Computed values

| crystal | symmetry | method | G-modulus [GPa] | Young's modulus E [GPa] |
|---|---|---|---|---|
| MgP2 | Pna2_1 | r²SCAN | 25 | 65 |
| Ni23RuO24 | C2/m | r2SCAN+U | 103 | 265 |
| Ba2Sr4Al3Sb3O18 | P-3m1 | r²SCAN | 113 | 278 |
| calcium thorium phosphate (CaTh(PO4)2) | P2_1 | r²SCAN | 55 | 141 |
| ZnAl2SeS3 | Pnma | r2SCAN+rVV10 | 24 | 62 |
| Al16P8I13Br11 | P1 | r²SCAN | 13 | 31 |
| CaNi5In | R-3m | r²SCAN | 55 | 145 |
| KB5C | P4mm | r2SCAN+rVV10 | 133 | 312 |
| Sc2Ge2Te5 | P-3m1 | r²SCAN | 18 | 44 |
| LiScCuAl | F-43m | r²SCAN | 70 | 165 |
| tin tetrafluoride (SnF4) | I4/mmm | r2SCAN+rVV10 | 45 | 109 |
| Mn2Ga2Se5 | P-3m1 | r2SCAN+rVV10 | 22 | 56 |
| TiW2Cr2Co5Ge5 | Imm2 | r²SCAN | 95 | 241 |
| LiTa4B5 | Cmcm | r²SCAN | 154 | 376 |
| Mg2RhGe | P6_3/mmc | LDA | 58 | 147 |
| Zr2OsPd2Cd2 | I4/mmm | r²SCAN | 42 | 112 |
| NdGaCl4 | I4_1/amd | r2SCAN+rVV10 | 14 | 37 |
| HfGe3O8 | P-3m1 | PBEsol | 121 | 300 |
| Hf2SbN2 | C2/m | r²SCAN | 47 | 123 |
| ZGP (ZnGeP2) | P-4m2 | r²SCAN | 55 | 136 |
| ZrRuBeSi | F-43m | PBEsol | 23 | 65 |
| SnMo2F8 | P-1 | r²SCAN | 13 | 30 |
| LiSr3AlAs2Se2 | P2/m | r²SCAN | 34 | 83 |
| Sc5Bi4Te | I4/m | r2SCAN+rVV10 | 39 | 99 |
| TiNiPd2 | Cmcm | r²SCAN | 92 | 239 |
| sodium perruthenate (NaRuO4) | I4_1/a | r²SCAN | 18 | 45 |
| RbNbOBr4 | C2 | r2SCAN+rVV10 | 13 | 31 |
| trivanadium tetrasulfide (V3S4) | P1 | r²SCAN | 47 | 112 |
| Ti2BC | C2/m | r²SCAN | 169 | 399 |
| Ag2Te4O11 | Pmmn | r²SCAN | 52 | 127 |
| FePd6 | C2/m | r²SCAN | 61 | 165 |
| strontium monogermanide (SrGe) | P2_12_12_1 | PBEsol | 23 | 57 |